Crystal	Case	Method	Remark	Zr 3d5/2 BE shift from the substrate signal [eV]
surface-hydroxylated m-ZrO2(-111) (4.5 OH_br/nm²)	surface Zr atom (bonded to 6 O, and to I of the adsorbate; 1.7 Å below the adsorbate-free surface's top heavy atom) beside reacted HI (split into I (on Zr) and H (on O)), surface coverage 0.75 nm⁻²	PBEsol ΔSCF on r²SCAN+rVV10 geometries	its lab check passed, but had no case like this; other products may be lower; less sure for a transition metal in a compound	0.03